formula; symmetry; method; calculated minimum direct band gap [eV]; calculated band gap in the presence of spin-orbit coupling [eV]
Tl2Ag2PuTe4; #12; r²SCAN+rVV10; 0.34; 0.12